single Bi atom adsorbed on Fe(100) / RPBE / minimum adatom–Fe distance in the ground-state adsorption geometry 2.77 Å / had at the global-minimum site (zero at the clean surface's outermost atom) 1.75 Å / net atomic charge from Bader analysis at the most stable site -0.30 e / adatom local spin magnetic moment, magnitude, by Hirshfeld analysis at the energetically most favourable site 0.08 μB